TiNbSn2 [No. 6], spin polarization neglected | r2SCAN meta-GGA | density 7.74 g/cm³ | cohesive energy 4.65 eV/atom | DOS at the Fermi level 0.321 per eV per atom
CuCoO(AsO4) [P-1] | r2SCAN+U+rVV10 | density 5.35 g/cm³ | decomposition energy ΔEd (compound minus competing phases) 65 meV/atom | DOS at the Fermi level 0.17 per eV per atom
Zn2FeScO5 [No. 29] | r2SCAN+U | density 4.96 g/cm³ | decomposition energy ΔEd (compound minus competing phases) 15 meV/atom
SrCuMn2O5 [Pbcn] | r2SCAN+U | density 5.54 g/cm³ | decomposition energy ΔEd (compound minus competing phases) 54 meV/atom
MgNiTi4N6 [No. 11] | r2SCAN meta-GGA | density 4.87 g/cm³ | decomposition energy ΔEd (compound minus competing phases) 58 meV/atom | cohesive energy 5.94 eV/atom | DOS at the Fermi level 0.24 per eV per atom
NbCo2CdP3 [No. 6] | r2SCAN+rVV10 | density 6.61 g/cm³ | decomposition energy ΔEd (compound minus competing phases) 216 meV/atom | cohesive energy 4.51 eV/atom | DOS at the Fermi level 0.54 per eV per atom
LaRuF7 [No. 14] | r2SCAN+rVV10 | density 5.16 g/cm³ | decomposition energy ΔEd (compound minus competing phases) 40 meV/atom | cohesive energy 4.97 eV/atom
La2YRhO6 [Pmn21] | r2SCAN meta-GGA | density 6.80 g/cm³ | decomposition energy ΔEd (compound minus competing phases) 34 meV/atom | cohesive energy 6.50 eV/atom
BaAu2GeS4 [No. 50] | r2SCAN meta-GGA | density 5.72 g/cm³ | decomposition energy ΔEd (compound minus competing phases) 32 meV/atom | cohesive energy 3.93 eV/atom
Sc2Cr3S12 [No. 150] | r2SCAN meta-GGA | density 2.94 g/cm³ | decomposition energy ΔEd (compound minus competing phases) 163 meV/atom | cohesive energy 4.12 eV/atom
PdSi2P3 [No. 44] | r2SCAN meta-GGA | density 3.86 g/cm³ | decomposition energy ΔEd (compound minus competing phases) 20 meV/atom | cohesive energy 4.24 eV/atom | DOS at the Fermi level 0.12 per eV per atom
Sn3O5Te [P21/m] | r2SCAN+rVV10 | density 6.62 g/cm³ | decomposition energy ΔEd (compound minus competing phases) 47 meV/atom | cohesive energy 4.63 eV/atom | DOS at the Fermi level 0.06 per eV per atom